When H2S adsorbed on bare Co(0001) (coverage 1.19 per nm², intact) is calculated with RPBE (remark: at best metastable, as a reacted form is lower in r2SCAN+rVV10), the shortest bond length between an S atom of the adsorbate and an Co atom of the surface is 2.25 Å. When BuSH adsorbed on bare CoSi2(111), ending in a Si-Co-Si trilayer (undissociated, 0.91 molecules/nm²) is calculated with vdW-DF2, the shortest bond length between an S atom of the adsorbate and an Co atom of the surface is 2.41 Å.